Simulation summary

transition-state theory on HSE06-D3(BJ)//r2SCAN+rVV10 gives the reaction Ru(CO)3(tmm·H)* + H2 → RuH(CO)3* + tmm·H2 on Si(100)-(2×1), with one H on each dimer atom, carrying the product of Si-H* + Ru(tmm)(CO)3 → Si-Ru(CO)3(tmm·H)* (1.18 nm² cell, gas at 10 Pa) (remark: not checked against measurements; the precursor's own reaction is doubtful) a log10 of the net rate per site in s⁻¹, ignoring competing reactions (150 °C) of -10.9, a log10 of the net rate per site in s⁻¹, ignoring competing reactions (250 °C) of -8.2, a log10 of the net rate per site in s⁻¹, ignoring competing reactions (350 °C) of -6.3 and a log10 of the net rate per site in s⁻¹, ignoring competing reactions (450 °C) of -4.9.

optB88-vdW//r2SCAN+rVV10 gives tricarbonyl(trimethylenemethane)ruthenium adsorbed on a full inhibitor layer of 1,3-diisopropylimidazol-2-ylidene (bound by IiPr → IiPr*; 1.3 per nm²), less one molecule per cell, on Cu (111), bare (1.48 nm² periodic slab model) (remark: not checked against measurements) a molecular adsorption energy (negative if bound) of -0.56 eV.

r2SCAN+rVV10 predicts that the reaction RuCpEt(CO)2 → Ru(C5H5)Et(CO)* + CO (RuCpEt(CO)2 = dicarbonyl(cyclopentadienyl)(ethyl)ruthenium) at a full inhibitor layer of acetic acid (bound by AcOH + OH* → C2H3O2* + H2O; 3.4 per nm²) on a-SiO₂ with an OH site density of 4.1 sites/nm² (1.45 nm² periodic slab model) (remark: not checked against measurements; an unconfirmed saddle; one patch of a glass that a learned potential made; the slab has a lower form) has a transition-state energy (relative to the separated reactants) of 1.73 eV, an activation barrier (from the adsorbed state) of 2.46 eV and a shift of the transition-state energy by the inhibitor (inhibited less uninhibited surface, each at its best site) of 0.38 eV.

optB88-vdW//r2SCAN+rVV10 predicts that the reaction O-H* + Hf(NMe2)4 → O-Hf(NMe2)3* + HNMe2 (Hf(NMe2)4 = tetrakis(dimethylamido)hafnium) at a full inhibitor layer of imidazole (bound by imidazole + OH* → C3H3N2* + H2O; 3.3 per nm²), less one molecule per cell, on a-HfO₂ with an OH site density of 6.7 sites/nm² (1.19 nm² periodic slab model) (remark: not checked against measurements; one patch of a glass that a learned potential made) has a reaction energy (from the separated reactants to the adsorbed products) of -1.94 eV and a reaction energy (from the separated reactants to the separated products) of -1.31 eV.

optB88-vdW//r2SCAN+rVV10 gives the reaction [C6H6N]* + Ru(EtCp)2 → EtCp* + [C6H6N]Ru(EtCp) (Ru(EtCp)2 = bis(ethylcyclopentadienyl)ruthenium) at a full inhibitor layer of aniline (bound by aniline + OH* → C6H6N* + H2O; 3.3 per nm²), less one molecule per cell, on hydroxylated hexagonal La₂O₃(0001) (10.0 OH/nm²) (1.20 nm² periodic slab model) (remark: not checked against measurements; from a constrained structure, not a true saddle; the constraint may raise the top; the slab has a lower form; the surface has many forms, and lower ones may exist; the true top may be higher) a transition-state energy (relative to the separated reactants) of 3.03 eV and an activation barrier (from the adsorbed state) of 4.18 eV.

rev-vdW-DF2//r2SCAN+rVV10 predicts that tetrakis(dimethylamido)hafnium adsorbed on a full inhibitor layer of (diethylamino)trimethylsilane (bound by SiMe3(NEt2) → SiC7H18N* + ½ H2; 1.9 per nm²), less one molecule per cell, on Ru (0001), bare (1.57 nm² periodic slab model) (remark: not checked against measurements; the inhibitors move aside, over an unknown barrier) has a molecular adsorption energy (negative if bound) of -2.81 eV.

rev-vdW-DF2//r2SCAN+rVV10 predicts that the reaction C5HF6O2* + H2 → Hhfac + H* at a full inhibitor layer of hexafluoroacetylacetone (enol) (bound by Hhfac → C5HO2F6* + ½ H2; 2.8 per nm²) on clean TiN(100) surface (1.78 nm² periodic slab model) (remark: r2SCAN+rVV10 missed its lab check on layers' densities and losses; its electronic state is in doubt; other bonds change too) has a reaction energy (from the separated reactants to the separated products) of 2.21 eV.

ωB97M-V//r2SCAN+rVV10 predicts that the reaction MoO2(acac)* + H2 → MoHO2* + Hacac on amorphous Si3N4 with 4.3 NH2 and 4.3 NH per nm², carrying the product of N-H* + MoO2(acac)2 → N-MoO2(acac)* + Hacac (2.33 nm² periodic slab model) (remark: not checked against measurements; its edge-sharing tetrahedra may be unusually reactive; one patch of a glass that a learned potential made; the precursor's own reaction is doubtful; the reference surface relaxed to a lower form; the slab has a lower form) has an activation barrier (from the adsorbed state) of 1.57 eV, a transition-state energy (relative to the separated reactants) of 1.50 eV, a reaction energy (from the separated reactants to the adsorbed products) of 0.91 eV, a reaction energy (from the separated reactants to the separated products) of 1.29 eV and a desorption energy of the gaseous product of 0.38 eV.

r2SCAN+rVV10 predicts that the reaction Hf(NMe2)4 → C8H23HfN4* + H* (by C-H scission; Hf(NMe2)4 = tetrakis(dimethylamido)hafnium) at a full inhibitor layer of phenol (bound by phenol → C6H5O* + ½ H2; 2.7 per nm²) on W (110), bare (1.48 nm² periodic slab model) (remark: not checked against measurements) has a transition-state energy (relative to the separated reactants) of -0.08 eV, an activation barrier (from the adsorbed state) of 0.95 eV and a shift of the transition-state energy by the inhibitor (inhibited less uninhibited surface, each at its best site) of 3.54 eV.

transition-state theory on optB88-vdW//r2SCAN+rVV10 predicts that the reaction [C4H10O3P]* + Mo(PhEt)2 → [C4H10O3P]Mo(PhEt)* + PhEt (Mo(PhEt)2 = bis(ethylbenzene)molybdenum) at a full inhibitor layer of butylphosphonic acid (bound by BuPO3H2 → PC4H10O3* + ½ H2; 5.9 per nm²), less one molecule per cell, on Mo (110), bare (surface cell area 1.54 nm², p = 10 Pa) (remark: not checked against measurements; from a constrained structure, not a true saddle; its electronic state is in doubt; the reference layer relaxed to a lower form; with estimated vibrations) has a log10 of the rate constant of the reaction from the adsorbed state in s⁻¹ (250 °C) of -36.4.

transition-state theory on rev-vdW-DF2//r2SCAN+rVV10 gives H2 adsorbed on a full inhibitor layer of trimethoxy(propyl)silane (bound by Si(nPr)(OMe)3 → SiC5H13O2* + CH3O*; 1.3 per nm²) on clean (001) surface of C54-TiSi₂ (1.57 nm² periodic slab model) (remark: r2SCAN+rVV10 missed its lab check on layers' densities and losses; the slab has a lower form) a Arrhenius activation energy of molecular desorption (250 °C) of 0.26 eV, a log10 of the rate constant of molecular desorption in s⁻¹ (150 °C) of 11.7, a log10 of the rate constant of molecular desorption in s⁻¹ (250 °C) of 12.3, a log10 of the rate constant of molecular desorption in s⁻¹ (350 °C) of 12.7 and a log10 of the rate constant of molecular desorption in s⁻¹ (450 °C) of 13.0.

r2SCAN+rVV10 gives the reaction Ru(EtCp)2 → C14H17Ru* + H* (by C-H scission; Ru(EtCp)2 = bis(ethylcyclopentadienyl)ruthenium) at a full inhibitor layer of (dimethylamino)trimethylsilane (bound by SiMe3(NMe2) → SiC4H12N* + CH3*; 1.1 per nm²) on bare WC(0001), W-terminated (0.88 nm² periodic slab model) (remark: an unconfirmed saddle) a Bader charge of the reacting W atom at the transition state of 0.93 e, a Bader charge of the reacting C atom at the transition state of -0.34 e and a Bader charge of the reacting H atom at the transition state of -0.10 e.

transition-state theory on optB88-vdW//r2SCAN+rVV10 gives (1,3-cyclohexadiene)(p-cymene)ruthenium adsorbed on bare Co(0001) (1.47 nm² cell, gas at 10 Pa) (remark: not checked against measurements; a lower, reacted state exists) a log10 of the equilibrium fractional coverage by the intact molecule, ignoring reactions (250 °C) of -2.9.

transition-state theory on optB88-vdW//r2SCAN+rVV10 predicts that bis(ethylcyclopentadienyl)ruthenium adsorbed on a full inhibitor layer of 3-hexyne (bound by hexyne + H* → C6H11*; 2.8 per nm²), less one molecule per cell, on native cobalt oxide, modelled as wurtzite CoO(0001) with 5.7 bridging OH/nm² (1.40 nm² periodic slab model) (remark: not checked against measurements; this method nearly closes the oxide's gap; with estimated vibrations) has a Arrhenius activation energy of molecular desorption (250 °C) of 1.05 eV, a log10 of the rate constant of molecular desorption in s⁻¹ (150 °C) of 5.7, a log10 of the rate constant of molecular desorption in s⁻¹ (250 °C) of 8.1 and a log10 of the rate constant of molecular desorption in s⁻¹ (350 °C) of 9.7.